Calculated properties

Task: estimate the SevenNet-l3i5 (machine-learned potential) result for Ag2BC2 (space group I4/mmm).
Answer: lowest q = 0 optical phonon frequency ν$_{opt}$ (minus sign if imaginary) 35.53 cm-1

Q: What does PET-OMAD-S (machine-learned potential) give for TlMg$_{4}$Sb (space group R$\bar{3}$m)?
A: The lowest q = 0 optical phonon frequency ν$_{opt}$ (minus sign if imaginary) is 58.43 cm-1.

Task: estimate the MACE-MPA-0 (machine-learned potential) result for PbTiN2 (space group R-3m).
Answer: lowest q = 0 optical phonon frequency ν$_{opt}$ (minus sign if imaginary) -215.6 cm-1

Q: What does PBE give for BiAgO$_{2}$ (space group R$\bar{3}$m)?
A: The lowest q = 0 optical phonon frequency ν$_{opt}$ (minus sign if imaginary) is 36.11 cm-1, the direction-averaged optical dielectric constant is 6.446, the n$_{∞}$ (orientational average) is 2.539 and the Δn (n$_{e}$ − n$_{o}$) is -0.291.

Q: What does revPBE give for Al2Cu (space group P-3m1) (+1.5% uniaxial strain along [1-100])?
A: The lowest q = 0 optical phonon frequency ν$_{opt}$ (minus sign if imaginary) is 154.5 cm-1.

Q: What does GFN1-xTB (tight binding) give for MoSSe (space group P6$_{3}$mc) (remark: doubtful: it relaxed to a cell whose proportions differ from the given one's by over 8%)?
A: The lowest q = 0 optical phonon frequency ν$_{opt}$ (minus sign if imaginary) is 17.58 cm-1.

Q: What does EAM (force field) give for Pb$_{3}$CuZr$_{5}$ (space group P6$_{3}$/mcm) (under an applied pressure of 0.5 GPa) (remark: doubtful: it relaxed to a cell whose proportions differ from the given one's by over 8%)?
A: The lowest q = 0 optical phonon frequency ν$_{opt}$ (minus sign if imaginary) is -51.98 cm-1.

Task: estimate the GFN1-xTB (tight binding) result for 2H graphite (C) (-0.5% equibiaxial strain in (0001)).
Answer: lowest q = 0 optical phonon frequency ν$_{opt}$ (minus sign if imaginary) 20.90 cm-1

Q: What does PBEsol give for FeSi-type OsSi (-1% equibiaxial strain in (111))?
A: The lowest q = 0 optical phonon frequency ν$_{opt}$ (minus sign if imaginary) is 117.7 cm-1.

Q: What does Stillinger-Weber (force field) give for HgZn₃SeSTe₂ (space group P3m1)?
A: The lowest q = 0 optical phonon frequency ν$_{opt}$ (minus sign if imaginary) is 37.18 cm-1.

Task: estimate the MACE-MPA-0 (machine-learned potential) result for NbSc$_{2}$PbO$_{6}$ (space group R32).
Answer: lowest q = 0 optical phonon frequency ν$_{opt}$ (minus sign if imaginary) -251.0 cm-1

Q: What does LDA give for 1T-PtSe$_{2}$ (remark: doubtful: it relaxed to a cell whose proportions differ from the given one's by over 8%)?
A: The lowest q = 0 optical phonon frequency ν$_{opt}$ (minus sign if imaginary) is 165.6 cm-1.

Task: estimate the PBEsol result for a 2D sheet of GaTe.
Answer: lowest q = 0 optical phonon frequency ν$_{opt}$ (minus sign if imaginary) 43.55 cm-1

Q: What does WC give for SnIn (space group P6$_{3}$/mmc)?
A: The lowest q = 0 optical phonon frequency ν$_{opt}$ (minus sign if imaginary) is 75.69 cm-1.

Task: estimate the PBE+D3(BJ) result for PtS$_{2}$ (space group P$\bar{3}$m1) (+2% equibiaxial strain in (0001)).
Answer: lowest q = 0 optical phonon frequency ν$_{opt}$ (minus sign if imaginary) 279.4 cm-1

Task: estimate the MACE-MPA-0 (machine-learned potential) result for CoTe (space group P6$_{3}$/mmc) (-0.75% equibiaxial strain in (0001)).
Answer: lowest q = 0 optical phonon frequency ν$_{opt}$ (minus sign if imaginary) 73.77 cm-1

Q: What does PET-OMat-S (machine-learned potential) give for fluorite-type CoSi2 (space group Fm-3m) (at 3 GPa)?
A: The lowest q = 0 optical phonon frequency ν$_{opt}$ (minus sign if imaginary) is 327.3 cm-1.

Task: estimate the PET-OMat-S (machine-learned potential) result for ZrGa$_{2}$BaO$_{6}$ (space group P4/mmm).
Answer: lowest q = 0 optical phonon frequency ν$_{opt}$ (minus sign if imaginary) -284.0 cm-1

Q: What does MACE-MPA-0 (machine-learned potential) give for Hg$_{2}$Pb$_{3}$S$_{5}$ (space group C2/m)?
A: The lowest q = 0 optical phonon frequency ν$_{opt}$ (minus sign if imaginary) is -102.0 cm-1.

Q: What does r²SCAN give for SnSi$_{4}$Ge$_{5}$ (space group I$\bar{4}$m2)?
A: The lowest q = 0 optical phonon frequency ν$_{opt}$ (minus sign if imaginary) is 56.95 cm-1.

Task: estimate the PET-OMat-S (machine-learned potential) result for rock-salt TiN (space group Fm-3m) (-1% uniaxial strain along [001]).
Answer: lowest q = 0 optical phonon frequency ν$_{opt}$ (minus sign if imaginary) 479.9 cm-1

Task: estimate the PET-OMat-S (machine-learned potential) result for Y6GaAlC2 (space group P4/mmm).
Answer: lowest q = 0 optical phonon frequency ν$_{opt}$ (minus sign if imaginary) 75.87 cm-1

Task: estimate the r²SCAN result for Zr2N2S (space group P63/mmc) (+3% uniaxial strain along [1-100], other dimensions held).
Answer: lowest q = 0 optical phonon frequency ν$_{opt}$ (minus sign if imaginary) 61.93 cm-1, direction-averaged optical dielectric constant 8.526 and n$_{∞}$ (orientational average) 2.920

Task: estimate the MACE-MPA-0 (machine-learned potential) result for Ga$_{2}$V (space group P6$_{4}$22).
Answer: lowest q = 0 optical phonon frequency ν$_{opt}$ (minus sign if imaginary) 60.62 cm-1

Q: What does PBEsol give for a 2D sheet of TaS$_{2}$?
A: The lowest q = 0 optical phonon frequency ν$_{opt}$ (minus sign if imaginary) is 227.5 cm-1.

Q: What does PBE+D3 give for zinc-blende GaP (space group F-43m) (-1% uniaxial strain along [110])?
A: The lowest q = 0 optical phonon frequency ν$_{opt}$ (minus sign if imaginary) is 351.4 cm-1.

Task: estimate the PBEsol result for AlScLa$_{2}$O$_{6}$ (space group R$\bar{3}$) (-1.6% equibiaxial strain in (0001)).
Answer: lowest q = 0 optical phonon frequency ν$_{opt}$ (minus sign if imaginary) -69.22 cm-1, direction-averaged optical dielectric constant 4.996, n$_{∞}$ (orientational average) 2.235 and Δn (n$_{e}$ − n$_{o}$) -0.057

Q: What does PBE+D3(BJ) give for Hf$_{2}$SSe$_{3}$ (space group P3m1)?
A: The lowest q = 0 optical phonon frequency ν$_{opt}$ (minus sign if imaginary) is 23.61 cm-1.

Task: estimate the PET-OMAD-S (machine-learned potential) result for ScSbSe$_{3}$ (space group R3m).
Answer: lowest q = 0 optical phonon frequency ν$_{opt}$ (minus sign if imaginary) 56.76 cm-1

Q: What does PBEsol give for sulvanite-type TaCu$_{3}$Se$_{4}$ (+0.8% [111] uniaxial strain)?
A: The lowest q = 0 optical phonon frequency ν$_{opt}$ (minus sign if imaginary) is 74.50 cm-1, the direction-averaged optical dielectric constant is 7.483, the n$_{∞}$ (orientational average) is 2.736 and the Δn (n$_{e}$ − n$_{o}$) is 0.008.

Task: estimate the PBE result for Ba2TiO4 (space group I4/mmm) (on the lattice of Ba2HfO4).
Answer: lowest q = 0 optical phonon frequency ν$_{opt}$ (minus sign if imaginary) -280.4 cm-1 and direction-averaged optical dielectric constant 5.048

Q: What does r²SCAN give for SnSrLi$_{2}$S$_{4}$ (space group I$\bar{4}$2m) (under an applied pressure of 2 GPa)?
A: The lowest q = 0 optical phonon frequency ν$_{opt}$ (minus sign if imaginary) is 102.8 cm-1, the direction-averaged optical dielectric constant is 4.789, the n$_{∞}$ (orientational average) is 2.188 and the Δn (n$_{e}$ − n$_{o}$) is -0.035.